tetragonal NbRu5CuAl5 [No. 119] was studied in r2SCAN+rVV10, where its volume equals 14 Å³/atom.